formula, symmetry, case, theory, semilocal ionisation energy [eV], semilocal electron affinity [eV]
TiTa2O7, I-4m2, (001) surface, r²SCAN+rVV10, 6.91, 4.80
LiSbF6, R-3, (01-12) surface, r²SCAN+rVV10, 11.19, 4.97
defect stannite mercury thiogallate, -, (001) surface plane, r²SCAN+rVV10, 5.76, 3.83
Rb3Cu3As2, R-3m, "(0001) surface, atoms: as cut", r²SCAN+rVV10, 1.71, 0.12
Cl4NbOTl, "C2, monoclinic", (100) surface plane, r²SCAN+rVV10, 7.55, 5.56
TlOCl, R-3m, (0001) surface, r²SCAN+rVV10, 8.29, 7.11
ordered CuI0.5Br0.5, "P4/nmm, tetragonal", (001) surface plane, r²SCAN+rVV10, 4.72, 3.22
AuAlI4, I-4, (100) surface, r²SCAN+rVV10, 5.89, 3.12
Li4S4Ti, "I222, orthorhombic", (001) surface plane, r²SCAN+rVV10, 7.55, 6.25
sulvanite-type copper tantalum sulfide, -, (100) surface plane, r²SCAN+rVV10, 4.77, 2.71
Al2BeTe4, "I-42m, tetragonal", (001) surface plane, r²SCAN+rVV10, 5.36, 3.46
O3SbTl, "P-31c, trigonal", (0001) surface plane, r²SCAN+rVV10, 5.37, 2.69
In3TaS4, I-43m, (100) surface, r²SCAN+rVV10, 6.29, 4.10
CaPbGe2Cl14, P-31c, (0001) surface, r²SCAN+rVV10, 8.40, 6.22
K2Ca(CO3)2, R-3m, (0001) surface, r²SCAN+rVV10, 4.20, -0.90